Calculated properties

gaseous InMe2(iPr-amd), name: (N,N'-diisopropylacetamidinato)dimethylindium; G0W0@ωB97X-D3(BJ)//ωB97X-D3(BJ) (remark: not checked against measurements); vertical ionization energy from occupied level 8 (counted from the HOMO, degenerate levels as one) 12.6 eV; vertical ionization energy from occupied level 9 (counted from the HOMO, degenerate levels as one) 12.8 eV; vertical ionization energy from occupied level 10 (counted from the HOMO, degenerate levels as one) 13.3 eV; vertical ionization energy from occupied level 11 (counted from the HOMO, degenerate levels as one) 13.6 eV; vertical ionization energy from occupied level 12 (counted from the HOMO, degenerate levels as one) 13.7 eV; vertical ionization energy from occupied level 13 (counted from the HOMO, degenerate levels as one) 14.0 eV
gaseous SiF2(CH2CH3)2; ωB97X-D3(BJ); μ 2.47 D
zinc-blende Ge$_{0.5}$Si$_{0.5}$ [F$\bar{4}$3m], indium-on-silicon substitution, ordered model, charge -1; r²SCAN + T-matrix (remark: not checked against measurements; the real, disordered material conducts heat much less well); lowest resonant phonon-scattering frequency, sharp or broad, from the scattering phase shifts 2.1 THz
rhombohedral BaTiO3 [R3m], Mo on Ba's site; HSE06 (remark: less sure for a partly filled d or f shell; the host's gap is unsure); E(4+/3+) - E$_{VBM}$ 1.97 eV; E$_{CBM}$ - E(4+/3+) 2.19 eV
a-Ga-Zn-O (cation ratio Ga:Zn = 1:5), Zn atom (bonded to 4 O; 3.61 Å from the defect) (the lower in shift of 2 such) at an O vacancy holding one H (charge -1; as H on metal; the missing O was bonded to 4 Zn; nearest metals Zn at 1.9 Å, Zn at 2.0 Å, Zn at 2.1 Å, Zn at 2.2 Å and Zn at 3.4 Å); r2SCAN (remark: not checked against measurements; a learned potential made the glass; it may ionize in a larger cell; metals trap two of the electrons, and in HSE06 such forms are almost never as stable as charge +1; without the cell's charged background, about 0.2 eV higher per unit of positive charge; with the core hole its sign may differ); initial-state chemical shift of the Zn 1s binding energy from its mean in the defect-free film -0.08 eV; initial-state Zn 1s core-level binding energy shift relative to the same atom in the defect-free structure 0.00 eV
tetragonal TiSrO$_{3}$ [I4/mcm], technetium-on-titanium substitution, charge +1, spin 1, about C1 symmetry; HSE06 (remark: some of the distortion may be the host's own); combined contribution of all oxygen atoms to the net spin magnetisation 0.48 electrons; combined contribution of all strontium atoms to the net spin magnetisation 0.01 electrons; combined contribution of all technetium atoms to the net spin magnetisation 1.45 electrons; combined contribution of all titanium atoms to the net spin magnetisation 0.06 electrons
reconstructed amorphous Al$_{2}$O$_{3}$ with F, one impact of a neutral 50 eV Ar atom, incident along the normal, aimed at a point 0.1 Å from the highest atom, which is F, on a line that passes 0.07 Å from F 1.3 Å above the top and 0.98 Å from Al at the top, slab at 0 K; r²SCAN molecular dynamics (remark: not checked against measurements; one trajectory, not a mean; a learned potential made the glass); reflected Ar kinetic energy 1.06 eV; energy ratio E$_{1}$/E$_{0}$ of the scattered Ar projectile 2.1 %; angle of reflection θ$_{r}$ of Ar relative to the normal 29 °; scattering angle of reflected Ar relative to the incident direction 151 °
Ru(DMPD)2/HCOOH thermal ALD process for Ru on Ru(10$\bar{1}$1), doses: 10 Pa for 2 s then 100 Pa for 10 s, with 5 s purges, dmpd: 2,4-dimethylpentadienyl; a mean-field microkinetic model on optB88-vdW//rev-vdW-DF2 (worse than guessing on published processes) (remark: this model missed its lab check; the model has no sink for the precursor's carbon, so any that stays limits growth; self-limited growth); net Ru gain per ALD cycle at a substrate temperature of 300 °C 0.57 atoms/nm²; net Ru gain per ALD cycle at a substrate temperature of 400 °C 0.62 atoms/nm²
Hf_Si near the HfO$_{2}$/Si(001) interface, 8.1 Å into the Si from interface 2, the lower (001) face of Si against HfO2, at a site bonded to 4 Si; r2SCAN (remark: one site in one model; shallow levels aren't counted); charge state stable for all Fermi levels in the Si band gap 0.00 e
[RuO(C$_{2}$O$_{4}$)(H$_{2}$O)$_{3}$] species in an aqueous medium, octahedral, triplet, ligand bound by 2 carboxyl O; ligand, in any protonation state: oxalate; ωB97M-V/SMD//B3LYP-D4 with no outer waters; Ru–O(carboxy) WBI 0.44; Ru–oxo Wiberg bond index 1.63; lowest Ru–H2O bond order (Wiberg) 0.18; highest WBI among the Ru–H2O bonds 0.28
fluorinated (111)-oriented slab of bixbyite In$_{2}$O$_{3}$ with 3.4 × 10¹⁴ fluorine atoms per cm², ligand transfer F* + Si(CH3)4 → CH3* + SiF(CH3)3, which hands CH3 to a top In atom (originally bonded to 3 O and 3 F), 1.78 nm² cell; r²SCAN+rVV10 (remark: not checked against measurements; the reagent may bind far more strongly at the surface's O); pre-reaction adsorption energy, negative for a bound state -0.39 eV
cubic GaSb [F$\bar{4}$3m], under a constant hydrostatic tension of 2 GPa, in shear on (111) along [11-2], other stresses relaxed, stress and strain counted from the hydrostatic state; r2SCAN; change in volume when sheared to 1.4% strain 0.0 %; change in volume when sheared to 3.5% strain 0.0 %; change in volume when sheared to 7% strain 0.0 %; change in volume when sheared to 10.5% strain -0.1 %; change in volume when sheared to 14% strain -0.1 %; change in volume when sheared to 17.5% strain -0.3 %